{"compound": "AuCuTi2Si2", "space_group": "Immm", "system": "(112) slab", "method": "DFT (r2SCAN)", "surface formation energy [J m-2]": 1.41}
{"compound": "Ta2Sc5N8", "space_group": "Cmcm", "system": "(001) slab", "method": "DFT (r2SCAN)", "surface formation energy [J m-2]": 1.33}
{"compound": "FeTiSi2", "space_group": "Pbam", "system": "(010) slab", "method": "DFT (r2SCAN)", "surface formation energy [J m-2]": 2.14}
{"compound": "Nb4Hf3Ba4O15", "space_group": "P4/mmm", "system": "(201) slab", "method": "DFT (r2SCAN)", "surface formation energy [J m-2]": 1.49}
{"compound": "Al3GaN4", "space_group": "Pmn2_1", "system": "(100) slab", "method": "DFT (r2SCAN)", "surface formation energy [J m-2]": 2.38}
{"compound": "CdSb2", "space_group": "I4_122", "system": "(110) slab", "method": "r²SCAN+rVV10", "surface formation energy [J m-2]": 0.47}
{"compound": "Mn6SiB2", "space_group": "Immm", "system": "(101) slab", "method": "DFT (r2SCAN)", "surface formation energy [J m-2]": 2.19}
{"compound": "In4IrBa", "space_group": "Pmma", "system": "(011) slab", "method": "DFT (r2SCAN)", "surface formation energy [J m-2]": 0.80}
{"compound": "Zr19Te20", "space_group": "Pm", "system": "(100) slab", "method": "DFT (r2SCAN)", "surface formation energy [J m-2]": 1.07}
{"compound": "titanium tetrafluoride (TiF4)", "space_group": "P1", "system": "(-211) slab", "method": "r²SCAN+U+rVV10", "surface formation energy [J m-2]": 0.29}
{"compound": "α-stannous oxide", "space_group": "P4/nmm", "system": "(001) slab", "method": "r²SCAN+rVV10", "surface formation energy [J m-2]": 0.27}
{"compound": "orthorhombic LaYO3", "space_group": "Pnma", "system": "(100) surface", "method": "DFT (r2SCAN)", "surface formation energy [J m-2]": 1.17}
{"compound": "NaCu3Hf2O6", "space_group": "C2/m", "system": "(110) surface", "method": "DFT (r2SCAN)", "surface formation energy [J m-2]": 0.88}
{"compound": "Al5Sb3Te3", "space_group": "I2_12_12_1", "system": "(210) slab", "method": "r²SCAN+rVV10", "surface formation energy [J m-2]": 0.62}
{"compound": "Be3Cu13Ge2", "space_group": "P-6m2", "system": "(11-20) slab", "method": "DFT (r2SCAN)", "surface formation energy [J m-2]": 1.36}
{"compound": "TiPd2", "space_group": "I4/mmm", "system": "(112) surface", "method": "DFT (r2SCAN)", "surface formation energy [J m-2]": 1.78}
{"compound": "Li2FeAlO4", "space_group": "Pc", "system": "(100) surface", "method": "r²SCAN+U", "remark": "may be polar", "surface formation energy [J m-2]": 1.45}
{"compound": "AcO", "space_group": "F-43m", "system": "(311) slab", "method": "r²SCAN+rVV10", "remark": "may be polar", "surface formation energy [J m-2]": 0.39}
{"compound": "AlYGeO5", "space_group": "Pbam", "system": "(121) slab", "method": "DFT (r2SCAN)", "surface formation energy [J m-2]": 1.53}
{"compound": "WTiSc2N5H", "space_group": "P1", "system": "(11-2) slab", "method": "DFT (r2SCAN)", "surface formation energy [J m-2]": 1.18}
{"compound": "RuV3", "space_group": "Fm-3m", "system": "(110) slab", "method": "DFT (r2SCAN)", "surface formation energy [J m-2]": 3.02}
{"compound": "Zn2BeSi3As6", "space_group": "I-42d", "system": "(107) slab", "method": "DFT (r2SCAN)", "remark": "may be polar", "surface formation energy [J m-2]": 0.93}
{"compound": "AgK4AsSe", "space_group": "R3m", "system": "(0001) slab", "method": "r²SCAN+rVV10", "remark": "may be polar", "surface formation energy [J m-2]": 0.26}
{"compound": "CdSc2Te4", "space_group": "Fd-3m", "system": "(100) surface", "method": "r²SCAN+rVV10", "remark": "may be polar", "surface formation energy [J m-2]": 0.59}
{"compound": "rhombohedral Al4C3", "space_group": "R-3m", "system": "(0001) surface", "method": "DFT (r2SCAN)", "surface formation energy [J m-2]": 1.22}
{"compound": "CdBiO2Br", "space_group": "P4mm", "system": "(100) slab", "method": "r²SCAN+rVV10", "remark": "perhaps lowered by a distortion", "surface formation energy [J m-2]": 0.65}
{"compound": "Sn2RbCsP2", "space_group": "Pmc2_1", "system": "(012) slab", "method": "DFT (r2SCAN)", "surface formation energy [J m-2]": 0.24}
{"compound": "SnSi9", "space_group": "Cc", "system": "(13-2) slab", "method": "DFT (r2SCAN)", "surface formation energy [J m-2]": 1.41}
{"compound": "BeBiB3O7", "space_group": "Pc", "system": "(210) slab", "method": "DFT (r2SCAN)", "surface formation energy [J m-2]": 1.10}
{"compound": "Zn7Mg4O11", "space_group": "Cc", "system": "(201) slab", "method": "DFT (r2SCAN)", "remark": "may be polar", "surface formation energy [J m-2]": 1.49}
{"compound": "Ag14Pd3Ca2", "space_group": "R-3m", "system": "(0001) slab", "method": "DFT (r2SCAN)", "surface formation energy [J m-2]": 0.98}
{"compound": "Hf8Sc7NdN16", "space_group": "R-3m", "system": "(10-14) slab", "method": "DFT (r2SCAN)", "surface formation energy [J m-2]": 1.49}